monoclinic ZrO2 (P21/c), Ga on Zr's site, charge -1, no free-carrier scattering, 1e20 defects/cm³, averaged over directions; r²SCAN + T-matrix and Boltzmann transport (remark: this method missed its lab check on dopants that give free carriers; the host's anharmonic force constants fit less well than usual); phonon thermal conductivity at 300 K with the defect's mass mismatch but unchanged force constants: 10.7 W/(m·K)